Calculations on the band of the C-H stretch of CH3 bonded to C (one mode per cell) at the reacting site before the step (O)2Hf(NEtMe)2* + H2O → (O)2Hf(NEtMe)(OH)* + HNEtMe (earlier: Hf(NEtMe)4 binds at O-H and loses NEtMe as HNEtMe, then the grafted group loses NEtMe as HNEtMe to another O-H) on OH-terminated amorphous SiO2 (4.1 OH nm⁻²) (cell covering 1.5 square nanometres) with r²SCAN+rVV10 (remark: such values missed their lab check in r2SCAN+rVV10; one small patch, and a learned potential made the glass) yield a harmonic wavenumber of 3076 cm-1, an anharmonic wavenumber (Morse estimate) of 2950 cm-1 and a harmonic wavenumber with D in place of H of 2270 cm-1.